FeLuO3Rb in Cmcm, #63
functional: r2SCAN+U shifted to the HSE06 gap
refractive index na at 589 nm: 2.02
refractive index along the b axis at 589 nm: 1.82
refractive index along the c axis at 589 nm: 2.02

Ag5Ga3 in Immm
functional: r²SCAN
V/N: 17 A^3/atom

Co4GaS8 in F-43m
functional: r²SCAN
N(EF): 0.77 per eV per atom

La4Bi4O3S8F in I-42m
functional: r2SCAN+rVV10
ħω_p: 2.87 eV
Fermi-surface rms average of vF: 6.21 ×10⁵ m/s
product of resistivity and mean free path: 42.2 ×10⁻¹⁶ Ω m²
lowest plasma frequency ωp: 0.15 eV
maximum Drude plasma frequency: 3.52 eV
resistivity × MFP along the best axis: 28.2 ×10⁻¹⁶ Ω m²

HfNa2SnTe4 in P2/m, #10
functional: r2SCAN+rVV10
number of 5d electrons per hafnium atom in filled states: 2.7
number of 5s electrons per tin atom in filled states: 1.9
tin 5s band centre (filled states only, Fermi level at zero): -6.02 eV
number of 5p electrons per tin atom in filled states: 1.9
number of 5s electrons per tellurium atom in filled states: 1.8
tellurium 5s band centre (filled states only, Fermi level at zero): -11.48 eV

RhTe in P2_1/c, #14
functional: r²SCAN
Rh 4d contribution to N(EF) in states per eV per Rh atom: 0.59
Te 5s contribution to N(EF) in states per eV per Te atom: 0.042
Te 5p contribution to N(EF) in states per eV per Te atom: 0.26

Nb2PdSe5 in C2/m, #12
functional: r²SCAN
average QTAIM charge of Pd: 0.13 e
average QTAIM charge of Nb: 1.55 e
average QTAIM charge of Se: -0.65 e

RbSc5Se8 in C2/m, #12
functional: r2SCAN+rVV10
E_f: -2.0 eV atom⁻¹

LiTlHg2S4 in I-42m
functional: r2SCAN+rVV10
hull distance: 20 meV per atom
E_coh: 2.70 eV atom⁻¹
theoretical density: 6.29 g cm⁻³
formation energy with SOC: -0.480 eV atom⁻¹

CoAuS2 in P2/c
functional: r²SCAN
bulk-to-shear modulus ratio: 2.31
compressional wave velocity: 4.79 km s⁻¹
transverse sound velocity: 2.51 km s⁻¹
Debye sound velocity vD: 2.81 km s⁻¹
Debye temperature: 328 K
minimum lattice thermal conductivity κ_min: 0.84 W/(m K)

S3SnV in Pnma, #62
functional: r2SCAN+rVV10
fractional change in magnetic moment per fractional change in volume: 0.08
B: 38.9 GPa

alpha-BeO4S
functional: r²SCAN
electron effective mass m*: 0.60 m0